Formula	Symmetry	Theory	Result
K3BeH5	I4/mcm	r²SCAN	nearest neighbours (Be–H) 1.46 Å; nearest neighbours (K–H) 2.66 Å
rhombohedral Cs1 Np3 O12 Rb2	R-3m, No. 166	r²SCAN	nearest neighbours (Np–O) 1.81 Å; nearest neighbours (Rb–O) 3.01 Å; nearest neighbours (Cs–O) 3.09 Å